| formula | space group | case | method | remark | result |
|---|---|---|---|---|---|
| monoclinic Sn7C | Cm, No. 8 | - | MACE-MPA-0 (machine-learned potential) | - | formation energy 0.35 eV/atom |
| SnTiMoTe6 | Cm | - | PBE | - | formation energy -0.30 eV/atom |
| orthorhombic MnFe2Pt3Ni6 | Pmm2, No. 25 | under biaxial strain of +3.6% in the (100) plane | PBEsol | - | density of states within about 0.4 eV of the Fermi level 0.815 states/eV per atom; spin polarisation near the Fermi level -37.16 %; largest spin moment on one atom 3.432 μB; energy relative to the unstrained cell 23.46 meV/atom; mean in-plane stress, positive in tension 8.200 GPa |
| trirutile magnesium tantalate | - | - | PBEsol | - | hole mass (harmonic mean over directions) 1.968 m_e |
| monoclinic HfFe5Sn2Ge2 | Cm, No. 8 | - | PBE | - | density of states within about 0.2 eV of the Fermi level 0.685 states/eV per atom; spin polarisation near the Fermi level -26.06 %; largest spin moment on one atom 2.452 μB |
| CsKHfF6 | P3m1 | - | PBEsol | - | electron effective mass 0.54 m_e |
| cubic MgLa2S4 | Fd-3m, No. 227 | - | PBEsol | without LO-TO splitting | highest zone-center phonon 297 cm-1 |
| hexagonal LaCu3Pt2 | P6/mmm, No. 191 | under uniaxial strain of -1.6% in the [1-100] direction | vdW-DF2 | - | density of states within about 0.2 eV of the Fermi level 0.262 states/eV per atom |